Simulation summary

We ran DFT-LDA on Zr2MoAu intermetallic in Fm-3m (on the lattice of Ti2MoAu) and found that its density of states within about 0.2 eV of the Fermi energy is 0.655 states/eV per atom and its Fermi-surface average of vF is 4.755 10⁵ m/s.
When WRu2Ag intermetallic in Cmcm (on the lattice of WRu2Ir) is calculated with optB88-vdW, the density of states within about 0.2 eV of the Fermi energy is 0.939 states/eV per atom.
We ran r2SCAN+D3(BJ) on AuSbAs2 in I-42d and found that its density of states within about 0.2 eV of the Fermi energy is 0.188 states/eV per atom.
When calcium hafnium zirconium antimonide (Ca2HfZrSb4) in P2/m is calculated with r2SCAN+SOC, the density of states within about 0.2 eV of the Fermi energy is 0.181 states/eV per atom.
We ran DFT-LDA on W3Nb2C2N3 in P-6m2 and found that its density of states within about 0.2 eV of the Fermi energy is 0.260 states/eV per atom.
We ran SCAN on PdCuZn2 intermetallic in P4/mmm and found that its density of states within about 0.2 eV of the Fermi energy is 0.306 states/eV per atom and its Fermi-surface average of vF is 8.992 10⁵ m/s.
We ran HISS on VNb2W3 in P4/mmm and found that its density of states within about 0.2 eV of the Fermi energy is 0.652 states/eV per atom.
We ran HSE06 hybrid DFT on lutetium zirconium nitride (Lu2ZrN3) in P-3m1 (on the lattice of Y2ZrN3) and found that its density of states within about 0.2 eV of the Fermi energy is 0.152 states/eV per atom.
When Hf4RhCu intermetallic in P4/mmm is calculated with LDA+SOC, the density of states within about 0.2 eV of the Fermi energy is 0.594 states/eV per atom.
When Mg2YSi2 in P4/mmm (-1.6% biaxial strain in the (001) plane) is calculated with SCAN, the density of states within about 0.2 eV of the Fermi energy is 0.331 states/eV per atom.
When Ca2Pd intermetallic in I4/mmm is calculated with TM (remark: doubtful), the density of states within about 0.2 eV of the Fermi energy is 0.599 states/eV per atom.
We ran DFT-LDA on Sn2SiGe2 in R3m (at 8 GPa) and found that its density of states within about 0.2 eV of the Fermi energy is 0.117 states/eV per atom.
We ran DFT (PBEsol) on HfNb2Mo3 intermetallic in Cmmm and found that its density of states within about 0.2 eV of the Fermi energy is 0.980 states/eV per atom, its Voigt–Reuss–Hill shear modulus is 56.56 GPa, its Hill-averaged Young's modulus is 155.7 GPa, its Poisson's ratio (Voigt–Reuss–Hill average) is 0.376, its polycrystalline P-wave velocity is 5.135 km s⁻¹ and its isotropic aggregate VS is 2.288 km s⁻¹.
When Ir5ZnAl4 intermetallic in P4/mmm is calculated with DFT-LDA, the density of states within about 0.2 eV of the Fermi energy is 0.128 states/eV per atom.
We ran HSE06 hybrid DFT on Gd3RhZn2 intermetallic in P4/mmm and found that its density of states within about 0.2 eV of the Fermi energy is 0.527 states/eV per atom, its electron spin polarization in an energy window around EF is -8.99 %, its Voigt–Reuss–Hill shear modulus is 13.90 GPa, its Hill-averaged Young's modulus is 39.07 GPa, its single-crystal elastic constant C11 is 83.77 GPa and its single-crystal elastic constant C12 is 82.16 GPa.
When Nb2IrPt5 intermetallic in I4/mmm (-1% uniaxial strain along [100]) is calculated with r2SCAN meta-GGA, the density of states within about 0.2 eV of the Fermi energy is 0.898 states/eV per atom, the strain energy is 1.625 meV/atom and the axial stress under uniaxial loading (tensile positive) is -3.438 GPa.